First-principles data

r²SCAN gives the (100) surface of BaIn2Ga2 in I4/mmm (7.1 Å film) a work function of 3.8 eV.
HSE06 predicts that the (100) face of RuRh2Pt in I-4m2, #119 (thickness t = 3.8 Å) has a work function of 5.2 eV.
HSE06 predicts that the (11-20) face of ScPtSn in P63mc, #186 (thickness t = 9.0 Å) has a work function of 4.4 eV.
PBEsol gives the (110) face of MnRhCoGa in F-43m, #216 (thickness t = 8.2 Å) a work function of 4.7 eV.
LDA predicts that the (100) face of Ta2Mo in P4/nmm, #129 (thickness t = 8.0 Å) has a work function of 3.5 eV.
HSE06 predicts that the (100) face of Ag8Al in I4/mmm, #139 (thickness t = 12.8 Å) (remark: doubtful) has a work function of 4.0 eV.
HSE03+SOC predicts that the (100) surface of NbPt2 in Immm (4.2 Å film) has a work function of 4.8 eV.
r²SCAN gives the (100) face of NbAu in Cmme, #67 (thickness t = 3.6 Å) a work function of 4.3 eV.
HSE06 gives the (110) face of MnRuCoGa in F-43m, #216 (thickness t = 6.1 Å) a work function of 4.3 eV.
HSE06 predicts that the (110) face of Nb2FePd in P4/mmm, #123 (thickness t = 7.9 Å) has a work function of 4.1 eV.
PBEsol gives the (101) face of americium(III) oxychloride in P4/nmm, #129 (thickness t = 13.6 Å) (remark: doubtful) a work function of 4.2 eV.
HISS+SOC gives the (110) face of RuIrCuAl in P4mm, #99 (thickness t = 4.0 Å) a work function of 4.8 eV.
HSE06 predicts that the (010) surface of Y5TeSe5 in C2/m (8.6 Å film) has a work function of 2.8 eV.
r²SCAN predicts that the (001) face of PtAu5Cu6 in Immm, #71 (thickness t = 17.7 Å) has a work function of 4.9 eV.
optB88-vdW gives the (10-10) face of Y3PtGa3Sn2 in P-62m, #189 (thickness t = 6.3 Å) (remark: doubtful) a work function of 3.6 eV.
r²SCAN predicts that the (100) face of Sr2SnSb2 in P4/mbm, #127 (thickness t = 16.4 Å) (remark: doubtful) has a work function of 3.1 eV.
r2SCAN+SOC predicts that the (001) face of CaPt4Ge2 in P42/mnm, #136 (thickness t = 9.8 Å) has a work function of 4.5 eV.
r²SCAN gives a thin (110)-oriented layer of MgZrAg (roughly 12 angstroms thick, using the ordered phase's crystallographic axes, outermost silver atoms replaced by copper) (remark: doubtful) a work function of 3.9 eV.
HSE06 predicts that the (10-10) face of NiSn in P6/mmm, #191 (thickness t = 10.6 Å) has a work function of 4.5 eV.
PBEsol predicts that the (100) face of SrRh2Sn2 in I4/mmm, #139 (thickness t = 8.8 Å) has a work function of 3.9 eV.
PBEsol predicts that the (110) face of CuSnSb in F-43m, #216 (thickness t = 4.6 Å) has a work function of 4.4 eV.
HISS gives the (110) surface of La2RhPdGe4 in Amm2 (7.7 Å film) a work function of 3.7 eV.
HSE06 predicts that the (10-10) face of MgLaPd2Ge2 in P-3m1, #164 (thickness t = 7.5 Å) has a work function of 4.5 eV.
r²SCAN predicts that the (100) surface of Zr4PtCu in I422 (10.0 Å film) has a work function of 3.2 eV.
r2SCAN+SOC predicts that the (110) face of Y4PtIn3 in P4/mmm, #123 (thickness t = 12.5 Å) has a work function of 3.5 eV.
HSE06 gives a (110) film of TiRh2Al3 (about 8 Å thick (on the ordered crystal's own axes), with Cu for the outermost Al) a work function of 4.3 eV.
r²SCAN predicts that a thin (0001)-oriented layer of Nb4W3 (~13 Å thick ({111} of the parent cubic lattice), outermost W replaced by Mo) has a work function of 4.1 eV.
HISS+SOC predicts that the (100) face of LaInO in P4/nmm, #129 (thickness t = 10.1 Å) (remark: doubtful) has a work function of 2.3 eV.
TM gives a thin (0001)-oriented layer of nickel monoselenide (around 8 Å in thickness) a work function of 4.7 eV.
HSEsol predicts that a Sb-on-Te substitution (Sb(Te)) (next to 1 Ga and 2 In) in a sheet of In2Ga4Te3S3 (dopant: Sb, 16.7%) (remark: doubtful) has a work function of 5.7 eV.
BLYP predicts that the (010) face of K2N2F in C2/m, #12 (thickness t = 7.6 Å) has a work function of 0.7 eV.
HSE06 predicts that the (100) face of HfMoN2 in Pnma, #62 (thickness t = 8.1 Å) (remark: doubtful: the cell's symmetry or starting geometry may have kept it from a lower structure) has a work function of 4.5 eV.